tetragonal TiGeO4 (I-4m2) by HSE06 hybrid DFT → alloy formation enthalpy from the I41/amd parent compounds TiO2 and GeO2 17.02 meV per atom